DFT results

We ran ωB97M-V//r2SCAN+rVV10 on the reaction O-H* + Hf(NMe2)4 → O-Hf(NMe2)3* + HNMe2 (Hf(NMe2)4 = tetrakis(dimethylamido)hafnium) at a full inhibitor layer of dichlorodimethylsilane (bound by SiMe2Cl2 + H* → SiC2H6Cl* + HCl; 3.3 per nm²) on amorphous HfO2 with 6.7 OH per 100 Å² of surface (1.19 nm² cell) (remark: not checked against measurements; one patch of a glass that a learned potential made) and found that its TS energy relative to separated reactants is 1.91 eV, its activation energy Ea referenced to the adsorbed state is 2.83 eV and its TS energy on the inhibited surface relative to that on the uninhibited surface, each at its best site is 4.04 eV.
When the reaction [C7H5O2]* + MoCl5 → Cl* + [C7H5O2]MoCl4* at a full inhibitor layer of benzoic acid (bound by PhCOOH → C7H5O2* + ½ H2; 5.6 per nm²) on bare TiN(100) surface (1.78 nm² cell) is calculated with rev-vdW-DF2//r2SCAN+rVV10 (remark: not checked against measurements; from a constrained structure, not a true saddle; its electronic state is in doubt), the TS energy relative to separated reactants is 8.03 eV.
When the reaction [C5H7O2]* + HfCp2Me2 → Me* + [C5H7O2]Hf(C5H5)2Me* (HfCp2Me2 = bis(cyclopentadienyl)dimethylhafnium) at a full inhibitor layer of acetylacetone (enol) (bound by Hacac → C5H7O2* + ½ H2; 2.5 per nm²) on bare Ru(0001) (1.57 nm² cell) is calculated with optB88-vdW//r2SCAN+rVV10 (remark: not checked against measurements; other bonds change too), the TS energy relative to separated reactants is -0.08 eV, the activation energy Ea referenced to the adsorbed state is 1.02 eV and the adsorbed-product state energy with respect to the isolated reactants is -1.47 eV.